- monoclinic Cs2TeI4Cl2 (C2/m): DFT-r2SCAN density 4.17 g/cm³, cohesive energy 2.38 eV/atom
- orthorhombic BaAu2GeS4 (C222_1): DFT-r2SCAN density 6.09 g/cm³, energy above competing phases -9 meV/atom, cohesive energy 3.96 eV/atom
- monoclinic NH4Mo2F13 (C2): r2SCAN+rVV10 density 3.43 g/cm³, energy above competing phases 20 meV/atom, cohesive energy 4.06 eV/atom
- tetragonal Y2Cu3As4 (P4/nmm): r2SCAN+rVV10 density 6.97 g/cm³, energy above competing phases 9 meV/atom, cohesive energy 4.54 eV/atom, states at Fermi level 0.18 per eV per atom